Computed values

compound & system & theory & remark & result \\
\hline
amorphous InGaZnO4 & Ga atom (bonded to 4 O; 3.55 Å from the defect) at an O vacancy holding one H (charge +1; as H on metal; the missing O was bonded to 2 In, 1 Ga and 1 Zn; nearest metals In at 2.0 Å, Zn at 2.1 Å, Ga at 2.2 Å, In at 2.8 Å and Zn at 3.2 Å) & HSE06 on r2SCAN geometries & such values missed their lab check; a learned potential made the glass; the sign means little, as η is near 1 & NQCC C_Q for Ga-71 25.8 MHz \\
amorphous SiO$_{2}$ terminated with free OH groups at 1.4 per nm² & etch step (*O)3Si(OH) + HF(g) + HF(g) → (*O)3SiF + HF(g) + H2O(g) (HF replacing OH, with a second HF as the proton's relay), Si site, reactant r(Si-O) = 1.62, 1.64, 1.64, 1.66 Å, rupture of the 1.62 Å bond, A$_{cell}$ = 1.45 nm² & transition-state theory on HSE06-D3(BJ)//r2SCAN+rVV10 with a ωB97M-V cluster correction & r2SCAN+rVV10 missed its lab check on barriers; one patch of a glass that a learned potential made; one site of one small amorphous model; other bonds change too; the surface is metastable, as it has a lower form & log10 of the rate constant in s⁻¹ for reaction from the adsorbed state at 25 °C 0.9; log10 of the rate constant in s⁻¹ for reaction from the adsorbed state at 250 °C 5.3; log10 of the rate constant in s⁻¹ for reaction from the adsorbed state at 600 °C 7.6 \\